First-principles data

Task: estimate the MACE-MPA-0 (machine-learned potential) result for a neutral Te-on-Mn antisite in MnZnTe2 [R3m] (28-atom cell, from the pure elements) (remark: not the ground state).
Answer: E_form 1.07 eV

Q: What does PET-MAD-S 1.6 (machine-learned potential) give for neutral V_C (site 2 of 3) in Si5C3Ge2 [P3m1] (30-atom simulation cell, with respect to the elemental phases)?
A: The E_form is -0.78 eV.

Q: What does DFT (PBEsol) give for neutral In_i in ordered In0.25Ga0.75Sb [P-4m2] (32-atom simulation cell, with respect to the elemental phases)?
A: The E_form is 1.49 eV.

Task: estimate the MACE-MPA-0 (machine-learned potential) result for a neutral Cu vacancy (site 1 of 3) in AuCu2Sn3 [P-1] (24-atom cell, from the pure elements).
Answer: E_form 0.23 eV

Q: What does PET-OMat-S (machine-learned potential) give for neutral Al_Cu in C16 Al2Cu (24-atom supercell, Al-rich conditions)?
A: The E_form is 0.26 eV.

Task: estimate the DFT (LDA) result for a neutral Al vacancy (next to 4 As) in Al3PAs2 [I-4m2] (30-atom cell, from the pure elements) (remark: doubtful: it includes the strain energy of another functional's geometry).
Answer: E_form 4.55 eV

Task: estimate the PET-OMat-S (machine-learned potential) result for a neutral Sb vacancy (site 1 of 2) in a sheet of GeSb2Se4 (28-atom cell, from the pure elements) (remark: doubtful: it includes the strain energy of another functional's geometry).
Answer: E_form 0.58 eV

Task: estimate the PET-MAD-S 1.6+D3(BJ) (machine-learned potential) result for neutral V_Sr in SrCaAsI [Pmm2] (32-atom simulation cell, with respect to the elemental phases).
Answer: E_form 3.04 eV

Q: What does PET-MAD-S 1.6 (machine-learned potential) give for neutral B_i in hcp Pd (36-atom simulation cell, with respect to the elemental phases)?
A: The E_form is -1.22 eV.

Q: What does DFT (PBEsol) give for neutral Ca_i in Ca2ZnN2 [I4/mmm] (25-atom simulation cell, with respect to the elemental phases)?
A: The E_form is 2.41 eV.

Task: estimate the vdW-DF-cx result for a neutral Al vacancy in InAlPAs [R3m] (under -1.5% of biaxial strain in the (0001) plane (on the ordered crystal's own axes), 28-atom cell, from the pure elements) (remark: doubtful: it includes the strain energy of another functional's geometry).
Answer: E_form 2.15 eV

Q: What does DFT (PBE) give for neutral Ta_i in TaSi5Ge6 [P-4m2] (24-atom simulation cell, with respect to the elemental phases) (remark: doubtful: it includes the strain energy of another functional's geometry)?
A: The E_form is -0.16 eV.

Q: What does MACE-MPA-0 (machine-learned potential) give for neutral V_In (site 2 of 3) in ordered In0.5Ga0.5As0.5Sb0.5 [Pm] (24-atom simulation cell, with respect to the elemental phases)?
A: The E_form is 1.84 eV.

Q: What does DFT (LDA) give for neutral V_Se in ScSbSeTe2 [R3m] (35-atom simulation cell, with respect to the elemental phases) (remark: doubtful: it includes the strain energy of another functional's geometry)?
A: The E_form is 4.16 eV.

Q: What does SevenNet-0 (machine-learned potential) give for neutral V_Nb (site 1 of 2) in CrNb3S6 [P6_322] (40-atom simulation cell, with respect to the elemental phases)?
A: The E_form is 4.20 eV.

Q: What does DFT (PBE) give for neutral Ir_Au in IrAuAg2 [Pmm2] (32-atom simulation cell, with respect to the elemental phases)?
A: The E_form is 0.31 eV.

Q: What does DFT (PBEsol) give for neutral F_i in K4PtGeF12 [P-3m1] (36-atom simulation cell, with respect to the elemental phases)?
A: The E_form is 0.92 eV.

Q: What does DFT (PBE) give for neutral V_Al in ordered Ga1.5Al0.5O3 [R3] (40-atom simulation cell, with respect to the elemental phases)?
A: The E_form is 11.76 eV.

Task: estimate the DFT (r2SCAN) result for a neutral Rh vacancy in RhAl2 [P4/mmm] (24-atom cell, Al-rich).
Answer: E_form 0.84 eV

Task: estimate the DFT (r2SCAN) result for neutral V_P in marcasite RuP2 (24-atom supercell, P-rich conditions).
Answer: E_form 3.50 eV

Task: estimate the r²SCAN+rVV10 result for neutral La_Y (site 3 of 3) in LaY3O6 [P3m1] (30-atom simulation cell, with respect to the elemental phases).
Answer: E_form 0.47 eV

Task: estimate the MACE-MPA-0 (machine-learned potential) result for a neutral Ta vacancy in TaPtS2Se2 [P-3m1] (24-atom cell, from the pure elements) (remark: doubtful: it includes the strain energy of another functional's geometry).
Answer: E_form 2.42 eV

Q: What does DFT (LDA) give for neutral Mg_Sn in ordered MgSn0.5Si0.5O3 [R3] (40-atom simulation cell, with respect to the elemental phases) (remark: doubtful: it includes the strain energy of another functional's geometry)?
A: The E_form is 1.65 eV.

Q: What does PET-OMat-S (machine-learned potential) give for neutral V_O in MgO [Fm-3m] (32-atom supercell, Mg-rich conditions)?
A: The E_form is 1.47 eV.

Task: estimate the DFT (PBE) result for neutral V_Na (site 2 of 3) in Na5ReO6 [C2/m] (36-atom simulation cell, with respect to the elemental phases) (remark: doubtful: it includes the strain energy of another functional's geometry).
Answer: E_form 3.52 eV

Q: What does DFT (PBE) give for a neutral P vacancy in In4AsP3 [P-43m] (32-atom cell, from the pure elements)?
A: The E_form is 2.45 eV.

Task: estimate the DFT (PBEsol) result for neutral V_Al (site 1 of 4) in Mo3Al8 [C2/m] (33-atom supercell, Al-rich conditions).
Answer: E_form 2.51 eV

Q: What does r²SCAN+D3(BJ)-ATM give for neutral V_N (next to 6 Ti) in ZrTi5N6 [C2/m] (24-atom simulation cell, with respect to the elemental phases) (remark: doubtful: it includes the strain energy of another functional's geometry)?
A: The E_form is 3.20 eV.

Task: estimate the SevenNet-0 (machine-learned potential) result for neutral V_W (site 2 of 3) in TaW3S7Se [P3m1] (36-atom simulation cell, with respect to the elemental phases) (remark: doubtful: it includes the strain energy of another functional's geometry).
Answer: E_form 4.57 eV

Q: What does PBE+D3(BJ) give for a neutral Ga interstitial in In3GaTeSe3 [P3m1] (32-atom cell, from the pure elements) (remark: doubtful)?
A: The E_form is 0.99 eV.

Q: What does DFT (PBEsol) give for neutral V_Sb in SbTe2 [P-3m1] (27-atom supercell, Te-rich conditions) (remark: doubtful)?
A: The E_form is 1.23 eV.

Q: What does PBE+D3(BJ) give for neutral Cu_i in NaCl-type RbH (32-atom supercell, H-rich conditions) (remark: doubtful: it includes the strain energy of another functional's geometry)?
A: The E_form is 2.32 eV.